Calculated properties

α-cristobalite SiO2(101) bearing 4.9 Si-H bonds per nm², C atom (in C5H9O2; bonded to H and 2 C) of reacted acetylacetone (enol) (turned into C5H9O2 (with H from the slab, on Si)), θ = 0.61 nm⁻² / PBEsol ΔSCF on r2SCAN+rVV10 geometries (remark: not checked against measurements; other products may be lower) / C 1s BE shift (ref. C bound to H and 2 C in Hacac vapor): -1.00 eV